Formula & Space group & Case & Method & Remark & Result \\
\hline
Be₁₃C₅N₂ & No. 164 & - & r2SCAN & - & compression modulus 197 GPa \\
InGeO & R-3m & - & r2SCAN & - & mean atomic volume 21 A^3/atom \\
Ba₃Nb₂O₇ & No. 139 & - & PBEsol+DMFT at 600 K, paramagnetic & - & m*/m_DFT from DMFT 1.28; linear specific-heat coefficient γ (DMFT, per f.u.) 9.6 mJ/(mol K²); DMFT local moment μ_loc (instantaneous) 1.49 μB; DMFT persistent local moment 0.21 μB; Eg (DMFT, paramagnetic) 0.0 eV \\
LiNbFe₂P₂ & No. 11 & - & r2SCAN & - & ΔEf -0.7 eV per atom \\
LaSmTh₂O₆ & No. 166 & - & r²SCAN0 & 4f moments left out; the magnetic order is undecided & net spin moment 0.1 Bohr magnetons per atom \\
ScNbMn4 & R3m & double counting: fixed, bands: r2scan, kelvin: 600 & r²SCAN+DMFT at 600 K with a fixed double counting & - & magnetic-ion character at the poorer band edge in DMFT, set to 0 if gapless or if a wide band determines the gap 0.00 % \\
(311) LaMgCu₄ surface & No. 216 & - & r2SCAN & - & surface formation energy 1.2 J m-2 \\
SrY₃HfN₅ & No. 15 & - & r2SCAN & - & crystal density 6.87 g/cm³; formation energy with respect to competing phases 14 meV per atom; E_coh per atom 6.25 eV per atom \\
Na₂HfF₆ & No. 162 & - & r2SCAN & - & calculated E_gap 8.4 eV \\
Sr₂LaCoO₅ & No. 33 & - & HSE06 & - & mean atomic volume 15 A^3/atom \\
Pt₄O₅ & No. 84 & - & r2SCAN & - & net spin moment 0.0 Bohr magnetons per atom \\
YNbO3 & P21 & - & r2SCAN & - & crystal density 6.04 g/cm³; formation energy with respect to competing phases -36 meV per atom; E_coh per atom 7.13 eV per atom \\
Li₃Bi & No. 194 & - & r²SCAN+rVV10 & - & shear modulus 23.3 GPa; tensile modulus 54.2 GPa \\
Mn₂Cu₃Ga & No. 164 & - & r2SCAN & - & ΔEf -0.1 eV per atom \\
Ga₃O₄ & No. 160 & - & r2SCAN & - & ΔEf -1.9 eV per atom \\
Cu2VO3 & C2/m & - & r²SCAN+U & - & ΔEf -1.5 eV per atom \\